Crystal & Symmetry & System & Functional & Remark & γ$_{surf}$ [J/m²] \\
\hline
tetragonal Bi$_{3}$La & I4/mmm & (100) surface plane, 7.1 Å thick film & LDA (VWN) & doubtful: it includes the strain energy of another functional's geometry & 0.80 \\
tetragonal MoV$_{2}$O$_{6}$ & P4$_{2}$/mnm & (001) surface plane, 12.3 Å thick film & MACE-MPA-0 (machine-learned potential) & - & 1.15 \\
rhombohedral Sc$_{2}$AsSe & R$\bar{3}$m & (11$\bar{2}$0) surface plane, 9.5 Å thick film & r2SCAN+SOC & doubtful: it includes the strain energy of another functional's geometry & 1.21 \\
Ni3Sb & I4/mmm & (100) surface, 9.2 Å film & PET-OMat-S (machine-learned potential) & - & 1.64 \\
orthorhombic Cu$_{5}$Ag & Amm2 & (010) surface plane, 6.6 Å thick film & r2SCAN+D3(BJ) & doubtful: it includes the strain energy of another functional's geometry & 1.98 \\
ThSi2-type uranium disilicide & - & (100) surface plane, 7.7 Å thick film & DFT (r2SCAN) & - & 1.79 \\
cubic GaCuY$_{2}$ & Fm$\bar{3}$m & (110) surface plane, 4.9 Å thick film & optB88-vdW & doubtful: it includes the strain energy of another functional's geometry & 1.21 \\
orthorhombic SnCa$_{2}$Se$_{4}$ & Pbam & (010) surface plane, 17.5 Å thick film & DFT (LDA) & doubtful: it includes the strain energy of another functional's geometry & 0.69 \\
HfTi3C2N2 & P4mm & (110) surface, 6.5 Å film & r2SCAN+SOC & doubtful: it includes the strain energy of another functional's geometry & 1.49 \\
monoclinic Ga$_{3}$P$_{2}$As & C2/m & (001) surface plane, 10.0 Å thick film & hybrid DFT (HSE06) & doubtful: it includes the strain energy of another functional's geometry & 1.11 \\
Mn & Pm-3n & (111) surface, 6.6 Å film & SevenNet-l3i5 (machine-learned potential) & - & 2.93 \\
orthorhombic Mg$_{2}$Si (magnesium silicide) & Pnma & (010) surface plane, 6.3 Å thick film & vdW-DF2 & doubtful: it includes the strain energy of another functional's geometry & 0.74 \\
NaO & Cmce & (110) surface, 8.6 Å film & DFT (r2SCAN) & - & 0.64 \\
tetragonal Ag$_{2}$MgGeTe$_{4}$ & I$\bar{4}$2m & (100) surface plane, 12.7 Å thick film & DFT (r2SCAN) & - & 0.43 \\
IrRh4 & R-3m & (10-11) surface, 9.3 Å film & DFT (PBEsol) & - & 2.90 \\
MnFe3Ni & I4mm & (110) surface, 5.9 Å film & hybrid DFT (HSE06) & doubtful: it includes the strain energy of another functional's geometry & 1.75 \\